Simulation summary

Q: What does r2SCAN meta-GGA give for cubic Sr2FeH6 (Fm-3m)?
A: The enthalpy of formation is -0.58 eV atom⁻¹.

Task: estimate the r2SCAN meta-GGA result for rhombohedral Gd6IrO12 (R-3).
Answer: enthalpy of formation -3.15 eV atom⁻¹

Task: estimate the r2SCAN meta-GGA result for YBiO3 (R3c).
Answer: enthalpy of formation -2.53 eV atom⁻¹

Task: estimate the r2SCAN meta-GGA result for PbZrO4 (I41/a).
Answer: enthalpy of formation -2.31 eV atom⁻¹